Task: estimate the DD-PBE0 on HSE06 geometries result for the F_C-N_C associate in 4H-silicon carbide (4H polytype, charge -1, spin 1/2, on the hexagonal site of C and the quasi-cubic site of C, about C1 symmetry, nucleus: C with 4 Si at 1.85 to 1.88 Å, 1.88 Å from the atom with the most spin).
Answer: A_iso(¹³C) 32.2 MHz, ¹³C anisotropic hyperfine parameter b (A∥ = a + 2b) 3.86 MHz and N↑ − N↓ in the atom's Voronoi cell 0.043 electrons